Computed values

La6As3BiSb2 (space group C2/m) | WC (remark: doubtful: it includes the strain energy of another functional's geometry) | energy of mixing from La2AsBi and La2AsSb in the P4/mmm structure -0.107 meV/atom
ordered La3As1.5Sb0.5Bi (space group C2/m) | WC (remark: doubtful: it includes the strain energy of another functional's geometry) | energy of mixing from La2AsBi and La2AsSb in the P4/mmm structure -0.130 meV/atom